Computed values

Task: estimate the HSEsol result for a two-dimensional (2D) nanosheet of tungsten ditelluride (WTe₂) (remark: doubtful: the step to a band edge, which was taken from another method's bands, may not hold here).
Answer: calculated smallest direct gap 1.757 eV

Task: estimate the DFT (PBE) result for HfTi₂VS₈ (Pmmm, #47) (+1% (100) biaxial strain).
Answer: lattice constant a 3.426 Å, lattice constant b 8.446 Å, lattice constant c 8.489 Å, density 3.933 g/cm³, mean distance to the nearest neighbour 2.395 Å and shortest distance from Ti to its first shell of neighbours 2.363 Å

Task: estimate the revPBE+D3(BJ) result for Zn₃SSeTe (P3m1, #156).
Answer: calculated smallest direct gap 0.497 eV

Q: What does DFT (r2SCAN) give for In₇AlP₇As (Pm, #6) ((001) in-plane biaxial strain of +1.5%, no out-of-plane cell relaxation)?
A: The hole mass (harmonic mean over directions) is 0.183 m_e, the energy relative to the unstrained cell is 5.750 meV/atom and the mean in-plane stress, positive in tension is 2.377 GPa.

Q: What does GFN1-xTB (tight binding) give for InGaAs2 (P3m1) (-0.8% biaxial strain in the (0001) plane)?
A: The volume is 24.9 Å³ per atom.

Q: What does PET-OMat-S (machine-learned potential) give for In2NS (R-3m)?
A: The shear modulus (Hill average) is 42.22 GPa, the Young's modulus (Hill average) is 109.3 GPa, the elastic constant C11 is 144.2 GPa, the elastic constant C12 is 63.06 GPa, the elastic constant C13 is 56.49 GPa and the elastic constant C33 is 159.4 GPa.

Task: estimate the LAK result for PbSiPSb (R3m, #160) (lattice parameters set to PbSiAsSb values).
Answer: calculated smallest direct gap 1.575 eV

Q: What does MACE-MPA-0 (machine-learned potential) give for Cu₂InAlO₄ (P2/m, #10) (-0.8% (001) biaxial strain)?
A: The energy relative to the unstrained cell is 1.252 meV/atom and the mean in-plane stress, positive in tension is -2.069 GPa.

Q: What does DFT (r2SCAN) give for WS3 (Pm-3m) (+4.5% biaxial strain in the (001) plane)?
A: The volume is 27.3 Å³ per atom.

Task: estimate the DFT (PBE) result for BaAl₂TiO₆ (P4/mmm, #123) (lattice parameters set to BaAl₂HfO₆ values).
Answer: mean distance to the nearest neighbour 2.008 Å and mean distance from the Ti site to its 12 nearest neighbours 2.528 Å

Q: What does hybrid DFT (HSE06) give for a two-dimensional (2D) nanosheet of hafnium diselenide (HfSe₂) (lattice parameters set to HfS₂ values)?
A: The ionization potential is 5.57 eV.

Task: estimate the DFT (PBE) result for BaZrO3 (I4/m).
Answer: mean electron mass 1.43 electron masses